Computed values

Calculations on the (101) surface of LuBa2Cu3O6 (P4/mmm) (3.6 Å film) with DFT-PBEsol yield a density of states within about 0.2 eV of the Fermi energy of 1.122 states/eV per atom.